Simulation summary

When a Ga atom (bonded to 4 O; 3.56 Å from the defect) at interstitial H (charge -1; as a hydroxyl; nearest metals Zn at 2.4 Å, Zn at 2.5 Å, In at 2.7 Å, In at 2.8 Å and Ga at 3.2 Å) in a-InGaZnO<sub>4</sub> obtained at a quenching rate of 270 K ps⁻¹ is calculated with LAK on r2SCAN geometries (remark: such values missed their lab check; a learned potential made the glass; metals trap two of the electrons, and in HSE06 such forms are almost never as stable as charge +1), the quadrupole coupling C_Q of ⁷¹Ga is -19.5 MHz.